Simulation summary

CdMgSrH6 (space group P312) by r²SCAN (remark: doubtful: the cell and its end members may not have kept one structure) => energy of mixing from SrMg2H6 and SrCd2H6 in the P-31m structure -1.540 meV/atom